When rhombohedral KLu₂NbO₆ (R3) is calculated with AM05 (remark: doubtful), the effective mass of electrons is 3.38 m₀.

We ran GGA-PBEsol on rhombohedral SrB₂SiO₆ (R-3) and found that its effective mass of electrons is 1.65 m₀.

We ran r²SCAN on NaLiMg2B2N4 (C222) and found that its effective mass of electrons is 0.46 m₀.

When tetragonal Rb₂AuBr (P4/mmm) is calculated with r²SCAN, the effective mass of electrons is 0.42 m₀.

When rhombohedral Rb₄MgP₂ (R-3m) is calculated with GGA-PBEsol, the effective mass of electrons is 0.21 m₀.

When rhombohedral Li₄SrAs₂ (R-3m) is calculated with MN15-L, the effective mass of electrons is 0.44 m₀.

When trigonal InAl₂P₂As (P3m1) is calculated with WC, the effective mass of electrons is 0.33 m₀.

When triclinic Rb₂SeSO₅ (P1) is calculated with r2SCAN+rVV10 (remark: doubtful), the effective mass of electrons is 4.21 m₀.

We ran r2SCAN+D3(BJ)-ATM on rhombohedral CdZn₃O₄ (R3m) and found that its effective mass of electrons is 0.13 m₀.

When rhombohedral LiAuH₂ (R-3m) is calculated with SCAN, the effective mass of electrons is 0.09 m₀.

When rhombohedral K₂ScTlI₆ (R3) is calculated with MVS, the effective mass of electrons is 1.59 m₀.

When tetragonal Na₂TlPO₄ (I-42m) is calculated with r²SCAN, the effective mass of electrons is 0.67 m₀.

When tetragonal NaBaAgHfSe₄ (I-4) is calculated with GGA-PBEsol (remark: doubtful), the effective mass of electrons is 1.07 m₀.

We ran rVV10 on monoclinic VCdI₄ (C2/m) and found that its effective mass of electrons is 0.45 m₀.

We ran GGA-PBEsol on orthorhombic SrScAgTe₃ (Cmcm) (remark: doubtful: the gap is so narrow that the bands may be inverted) and found that its effective mass of electrons is 0.62 m₀.

When triclinic KScTeSe (P1) is calculated with TM (remark: doubtful), the effective mass of electrons is 0.65 m₀.